Y2CoWO6 in R-3
functional: DFT (r2SCAN)
remark: doubtful: the run may have ended in a false, metastable or unconverged electronic or spin state
density of states within about 0.2 eV of the Fermi energy: 0.554 states/eV per atom
near-E_F spin polarization: 3.85 %
maximum atom-resolved spin moment: 0.410 μ_B